Simulation summary

We ran DFT-HSE06 on a (101) film of BaMg (about 12 Å thick) and found that its calculated band gap is 0.00 eV. When the (0001) facet of Ta2Mo3 in R-3m (4.6 Å thin film) is calculated with DFT-r2SCAN, the work function φ is 3.56 eV. When vanadium at the Ge position in thortveitite-type scandium digermanate (1 of 6 replaced) is calculated with DFT-PBEsol (remark: doubtful), the calculated largest Eg near the Fermi energy is 3.018 eV. When SrYAgSe3 in P21/m is calculated with DFT-PBEsol, the transverse elastic wave velocity in the polycrystal is 2.129 km s⁻¹ and the θD^el is 240.4 K. We ran r2SCAN+rVV10 on the point defect As_Se (site 1 of 4) in Sn3Ge5Se5Te3 in Cm (1 of 10 replaced) and found that its ΔE_sub is 1.34 eV. We ran DFT-r2SCAN on the point defect Pt_Y in CrB-type yttrium monosilicide (with 25% platinum) and found that its DOS near EF (about ±0.4 eV) is 0.507 states/eV per atom. We ran HSEsol on the point defect C_O (site 3 of 4) in NbVO5 in Pnma (1 of 20 replaced) and found that its calculated largest Eg near the Fermi energy is 2.077 eV, its calculated HOMO-LUMO energy gap ΔEHL is 2.077 eV, its cell spin magnetic moment is 2 Bohr magnetons and its largest single-site spin moment (m_max) is 0.882 Bohr magnetons. We ran HSEsol on Na3Cu3P2Se2S6 in P1 (remark: doubtful: it includes the strain energy of another functional's geometry) and found that its mixing energy relative to Na3Cu3P2S8 and Na3Cu3P2Se8 in the P1 structure is 1.836 meV atom⁻¹.